Calculations on interstitial C in monoclinic HfO2 (P21/c) (net spin 0 μB at charge +4 and 1 μB at charge +3, in a metastable form at charge +3) with r2SCAN (remark: one charge is never the lowest (negative U); the host also self-traps holes; such barriers missed their lab check, and real ones can be far lower) yield a classical activation energy for hole capture at charge +3, from the CC diagram of 1.38 eV.
Calculations on Si_i in beta-silicon nitride (spin-polarized, total moment 0 μB at charge state +2 and 1 μB at charge state +1) with r2SCAN (remark: such barriers missed their lab check, and real ones can be far lower) yield a classical activation energy for hole capture at charge +1, from the CC diagram of 0.58 eV and a hole capture barrier from Marcus theory (initial charge state +1) of 0.28 eV.
Calculations on Cd_Si in 4H-silicon carbide (P6_3mc) (Si(h) site, total magnetization 3 μ_B (q = +1) and 2 μ_B (q = 0)) with r2SCAN (remark: such barriers missed their lab check, and real ones can be far lower) yield a classical activation energy for hole capture at charge 0, from the CC diagram of 0.00 eV and a hole capture barrier from Marcus theory (initial charge state 0) of 0.00 eV.
Calculations on Se_Si in diamond cubic silicon (Fd-3m) (spin-polarized, total moment 0 μB at charge state +2 and 1 μB at charge state +1) with r2SCAN (remark: such barriers missed their lab check, and real ones can be far lower) yield a classical activation energy for hole capture at charge +1, from the CC diagram of 0.33 eV and a hole capture barrier from Marcus theory (initial charge state +1) of 0.32 eV.
With HSE06, we obtain for Sc on Ga's site next to a vacancy of N in wurtzite GaN (P63mc) (net spin 1 μB at charge 0 and 2 μB at charge -1) (remark: the spin is unsure; such barriers missed their lab check, and real ones can be far lower) a classical thermal barrier for electron capture from the 1D configuration-coordinate model, starting charge state 0 of 0.11 eV and a non-radiative electron-capture barrier by Marcus theory, starting from charge state 0 of 0.10 eV.